Simulation summary

Calculations on KMg2BiSe (P2/m) with r2SCAN+rVV10 yield a V/N of 30.4 Å³ per atom.

With r²SCAN, we obtain for the La1 Na6 Sb3(0001) surface (R-3m) a surface energy σ of 0.33 J/m2.